| Formula | Space group | Functional | Result |
|---|---|---|---|
| CrTaO<sub>4</sub> | C2/m | r2SCAN+U | ⟨q<sub>Bader</sub>⟩(Cr) 1.92 e; ⟨q<sub>Bader</sub>⟩(Ta) 2.99 e; ⟨q<sub>Bader</sub>⟩(O) -1.23 e |
| C22H32CoN2O10 | P1 | r2SCAN+rVV10 | ⟨q<sub>Bader</sub>⟩(N) -1.10 e; ⟨q<sub>Bader</sub>⟩(H) 0.20 e; ⟨q<sub>Bader</sub>⟩(Co) 1.36 e; ⟨q<sub>Bader</sub>⟩(C) 0.32 e; ⟨q<sub>Bader</sub>⟩(O) -1.25 e |
| CsRb<sub>2</sub>PuI<sub>8</sub> | P2/m | r2SCAN+U | ⟨q<sub>Bader</sub>⟩(Cs) 0.87 e; ⟨q<sub>Bader</sub>⟩(Rb) 0.84 e; ⟨q<sub>Bader</sub>⟩(Pu) 1.86 e; ⟨q<sub>Bader</sub>⟩(I) -0.55 e |
| SrTmCuSe3 | Cmcm | DFT-r2SCAN | ⟨q<sub>Bader</sub>⟩(Sr) 1.54 e; ⟨q<sub>Bader</sub>⟩(Tm) 1.89 e; ⟨q<sub>Bader</sub>⟩(Cu) 0.29 e; ⟨q<sub>Bader</sub>⟩(Se) -1.24 e |
| FeIrS<sub>4</sub> | P2<sub>1</sub>/c | DFT-r2SCAN | ⟨q<sub>Bader</sub>⟩(Fe) 0.82 e; ⟨q<sub>Bader</sub>⟩(Ir) 0.59 e; ⟨q<sub>Bader</sub>⟩(S) -0.35 e |
| LiPb<sub>2</sub>PaS<sub>5</sub> | Cmc2<sub>1</sub> | r2SCAN+rVV10 | ⟨q<sub>Bader</sub>⟩(Li) 0.88 e; ⟨q<sub>Bader</sub>⟩(Pb) 1.10 e; ⟨q<sub>Bader</sub>⟩(Pa) 2.32 e; ⟨q<sub>Bader</sub>⟩(S) -1.08 e |
| Cs<sub>2</sub>CuF<sub>8</sub> | C2/m | DFT-r2SCAN | ⟨q<sub>Bader</sub>⟩(Cs) 0.95 e; ⟨q<sub>Bader</sub>⟩(Cu) 1.82 e; ⟨q<sub>Bader</sub>⟩(F) -0.46 e |
| La<sub>5</sub>AuSe<sub>8</sub> | I-4 | r2SCAN+rVV10 | ⟨q<sub>Bader</sub>⟩(La) 1.82 e; ⟨q<sub>Bader</sub>⟩(Au) 0.13 e; ⟨q<sub>Bader</sub>⟩(Se) -1.15 e |
| FeCo<sub>3</sub>Ge | Cmcm | DFT-r2SCAN | ⟨q<sub>Bader</sub>⟩(Fe) 0.40 e; ⟨q<sub>Bader</sub>⟩(Co) -0.10 e; ⟨q<sub>Bader</sub>⟩(Ge) -0.10 e |
| UFeGa<sub>5</sub> | P4/mmm | DFT-r2SCAN | ⟨q<sub>Bader</sub>⟩(U) 1.21 e; ⟨q<sub>Bader</sub>⟩(Fe) -0.17 e; ⟨q<sub>Bader</sub>⟩(Ga) -0.21 e |
| YbCo<sub>6</sub>Ge<sub>6</sub> | P6/mmm | DFT-r2SCAN | ⟨q<sub>Bader</sub>⟩(Yb) 1.35 e; ⟨q<sub>Bader</sub>⟩(Co) -0.10 e; ⟨q<sub>Bader</sub>⟩(Ge) -0.13 e |
| Pd2PoO4 | I41/a | DFT-r2SCAN | ⟨q<sub>Bader</sub>⟩(Pd) 0.88 e; ⟨q<sub>Bader</sub>⟩(Po) 2.40 e; ⟨q<sub>Bader</sub>⟩(O) -1.04 e |
| Hg<sub>2</sub>ZnCl<sub>6</sub> | C2/c | r2SCAN+rVV10 | ⟨q<sub>Bader</sub>⟩(Hg) 0.92 e; ⟨q<sub>Bader</sub>⟩(Zn) 1.18 e; ⟨q<sub>Bader</sub>⟩(Cl) -0.50 e |
| Ni<sub>4</sub>BiSb<sub>12</sub> | Im-3 | DFT-r2SCAN | ⟨q<sub>Bader</sub>⟩(Ni) -0.21 e; ⟨q<sub>Bader</sub>⟩(Bi) 0.13 e; ⟨q<sub>Bader</sub>⟩(Sb) 0.06 e |
| LaCe<sub>3</sub>Pr<sub>2</sub>N<sub>6</sub> | C2/m | DFT-r2SCAN | ⟨q<sub>Bader</sub>⟩(La) 1.69 e; ⟨q<sub>Bader</sub>⟩(Ce) 1.85 e; ⟨q<sub>Bader</sub>⟩(Pr) 1.73 e; ⟨q<sub>Bader</sub>⟩(N) -1.78 e |
| Ac4Ti4O11 | Pm | r2SCAN+U | ⟨q<sub>Bader</sub>⟩(Ac) 2.14 e; ⟨q<sub>Bader</sub>⟩(Ti) 1.79 e; ⟨q<sub>Bader</sub>⟩(O) -1.43 e |